HSE06+D3 run on COS (R3m), at 3 GPa finished: volume = 17 Å³/atom